DFT results

DFT (PBEsol) run on spinel zinc indate (Fd-3m, cubic) finished: E_f = -1.57 eV per atom
SCAN0 run on CdBiSbTe (R3m, rhombohedral) finished: calculated minimum direct band gap = 1.389 eV
AM05 run on mercury lead fluoride HgPbF6 (R-3, rhombohedral) finished: lowest zone-center optical phonon frequency (negative if imaginary) = 45.60 cm-1
DFT (r2SCAN) run on B1 calcium selenide, under uniaxial strain of +1% in the [111] direction finished: cell length a = 5.953 angstrom, density = 3.749 g/cm3, average nearest-neighbor distance = 2.976 angstrom, shortest Se nearest-neighbour distance = 2.976 angstrom, distance from Se to its farthest first-shell neighbor = 2.976 angstrom, average strain perpendicular to the loading direction = -0.254 % [experiment: CaSe (Fm-3m): a = 5.91 Å (host lattice for dilute Eu2+ doping); unstrained CaSe (cubic, Fm-3m): density = 3.8 g/cm³ (298 K)]
DFT (PBEsol) run on barium antimonide BaSb (C2/m, monoclinic) finished: density of states within about 0.2 eV of the Fermi energy = 0.261 states/eV per atom, mean Fermi velocity ⟨vF⟩ = 2.775 10⁵ m/s, Hill-averaged shear modulus GH = 15.54 GPa, Young's modulus (Voigt–Reuss–Hill average) = 40.02 GPa, VRH Poisson's ratio = 0.288, vL (polycrystal) = 3.041 km/s
DFT (r2SCAN) run on W-Ni-Al compound WNi2Al (P63/mmc, hexagonal) finished: density = 10.66 g/cm3, average nearest-neighbor distance = 2.422 angstrom, cell length a = 3.975 angstrom, length of lattice vector c = 7.473 angstrom, average of the 8 shortest interatomic distances from the W site = 2.577 angstrom
SG4 run on MgHg5Se4Te2 (P3m1), +2% biaxial strain in the (0001) plane (remark: without LO-TO splitting) finished: highest Γ-point phonon frequency = 235 cm-1
DFT (PBEsol) run on La-Zn-Al compound LaZn2Al2 (P4/mmm, tetragonal), lattice fixed to that of SrZn2Al2 finished: lowest zone-center optical phonon frequency (negative if imaginary) = 117.6 cm-1, phonon-limited basal-plane resistivity at 300 K = 14.79 μΩ cm, phonon-limited resistivity along the c axis at 300 K = 19.95 μΩ cm, λ = 0.253, mean free path of electrons at 300 K = 13.53 nm